Calculated properties

Calculations on wurtzite Al0.67Sc0.33N with Ti on 8.33% of the cation sites and C on 8.33% of the anion sites (stress-free, one quasi-random Al28Sc16Ti4C4N44 cell, lowest unconstrained path found for polarization reversal in 48 formula units) with r²SCAN+rVV10 yield a volume per cation site (TS) of 22.35 Å³, a c/a ratio at the saddle point of 1.266 and a calculated E_gap (at the transition state) of 1.10 eV.

Calculations on Sn on Hf's site next to Ta on Hf's site in monoclinic HfO2 (P21/c) (net spin 0 μB at charge -1 and 1 μB at charge -2, in a metastable form at charge -1) with DD-r²SCAN (remark: the host also self-traps holes; such values missed their lab check) yield a photoluminescence linewidth at 0 K for recombination of a valence-band hole with the defect in charge state -2 of 0.53 eV.

Calculations on an N atom (bonded to 3 Si at 1.72 to 1.78 Å; 4.2 Å from the defect's centre; 0.3 Å into the amorphous Si3N4 from the interface) at a Si vacancy (charge -1; spin moment 1 μB; 3.8 Å into the Si from the interface) in a stack of Si3N4 on Si(001) with PBEsol ΔSCF on HSE06 geometries (remark: atoms' shifts narrowly missed their lab check; one small model of the interface; atoms move off their sites) yield an initial-state N 1s binding energy shift relative to the same atom in the defect-free structure of -0.29 eV and a core-hole screening contribution to the N 1s shift with respect to the same atom in the absence of the defect of -0.06 eV.

Calculations on Ni diffusion by exchange with a vacancy in ZrSi₂ (Cmcm) (on Zr's site, paired with a Zr vacancy, axes c < a < b) with PBEsol on r²SCAN geometries (remark: not checked against measurements) yield a solute–vacancy binding energy (positive = attractive) of 0.51 eV.

Calculations on substitutional Ir on one Si site 1.4 Å below the Si-terminated NiSi₂(111) surface with r²SCAN+rVV10 on rescaled rev-vdW-DF2 geometries (remark: the same calculation in rev-vdW-DF2 missed its lab check on pure metals) yield a substitution energy E_sub (Ir on the Si site, elemental solid reference states) of 0.36 eV and a segregation energy ΔE_seg referenced to a like site 4.6 Å beneath the surface (negative values favour this site) of 0.29 eV.

Calculations on a freestanding 1.14 nm thick membrane with (110) surface orientation, made of TiSi₂ (Cmcm) (20 atomic planes thick, silicon outermost on each side, initially 0.40 Å from the silicon plane beneath, conduction along [001] at 300 K) with RPBE on rescaled r²SCAN geometries (remark: not checked against measurements) yield a conductance per unit width in the ballistic limit of 4.13 G₀/nm, an area-specific ballistic conductance G_bal/A of 0.278 ×10¹⁵ S/m², a Sharvin conductance per unit area relative to the bulk value of 0.761 and a relative conductivity σ/σ_bulk (constant-τ approximation, same τ for both) of 0.392.

With r²SCAN on HSE06 geometries, we obtain for a Rhᵢ center in hexagonal GaN (charge +2, spin 1/2, about Cs symmetry, nucleus: Ga with 4 N at 1.93 to 2.01 Å, 4.14 Å from the atom with the most spin, mean of 2 alike) a ⁶⁹Ga quadrupole coupling constant of 25.2 MHz and a site spin magnetisation (Voronoi-cell integration) of 0.004 electrons.

With DFT (LDA), we obtain for the layered Ruddlesden-Popper perovskite Ca₄Hf₃O₁₀ (single-domain (001) film, +2% epitaxial strain, P21/c phase, parent Ruddlesden-Popper axes a ≤ b, T = 0 K, fixed strain) (remark: not checked against measurements; the Ruddlesden-Popper cell can't hold tilts that may lower it) an out-of-plane dielectric constant between fields of ±1 MV/cm of 20.6, an induced polarization along the film normal at E = 1 MV/cm of 1.74 μC/cm2 and an energy density ∫E dP on charging to 1 MV/cm along the surface normal of 0.87 J/cm³.

With DFT-r2SCAN, we obtain for a Bi_{Hf} center in hafnon (HfSiO₄) (charge +1, atom: Bi with 8 O at 2.14 to 2.28 Å, part of the defect) a net Bader charge on Bi in the ground state of 2.71 e.

Calculations on gaseous InH3(PMe3) (name: trihydrido(trimethylphosphine)indium) with binary-encounter-Bethe (BEB) theory on G0W0 levels//ωB97X-D3(BJ) (remark: not checked against measurements) yield a σ_ion (total, electron impact, 70 eV) of 19.0 Å², a σ_ion (total, electron impact, 100 eV) of 18.2 Å², a σ_ion (total, electron impact, 200 eV) of 14.3 Å², a σ_ion (total, electron impact, 500 eV) of 8.38 Å² and a σ_ion (total, electron impact, 1000 eV) of 5.09 Å².

Calculations on a Pd_{C} center in Si₂CN₄ (Aea2) with DFT-HSE06 yield a shortest Pd–N bond length, q = +2 of 1.87 Å, a palladium displacement from the lattice site in the +2 charge state of 1.40 Å, a shortest Pd–N bond length, q = +1 of 1.84 Å, a palladium displacement from the lattice site in the +1 charge state of 1.31 Å, a shortest Pd–N bond length, q = 0 of 1.89 Å and a palladium displacement from the lattice site in the 0 charge state of 1.31 Å.

Calculations on Au segregated at the Σ9 (221)[11̄0] symmetric tilt grain boundary in bcc Mo (site of lowest segregation energy, one solute atom per 0.89 nm²) with DFT-r2SCAN yield a d_min(Au-Mo) at the Au solute of 2.60 Å, an Au solute charge from Bader analysis of -1.26 e and a Voronoi cell volume of the Au solute of 16.9 Å³.